DFT results

Within VASP (PBEsol), TaMo (B₂) evaluated at 0 on the Mo-richness scale is found to have a mean surface energy of 2.75 J/m², a spread of the work function of 384 meV and a mean surface stress of 1.47 N/m.
Within Quantum ESPRESSO (PBE, unrelaxed), Au3Cu (L12) at Cu richness 0.2 is found to have a mean surface energy of 0.862 J/m², a share of the leading facets of 58.8 % and a mean work function of 4.91 eV.
ordered fcc (L1_2) Ir₃Ta at a degree of Ta richness of 0.5 was studied in our DFT code (PBE, five facets), where its mean surface energy equals 2.87 J/m², its share of the leading facets equals 57.3 % and its spread of the work function equals 409 meV.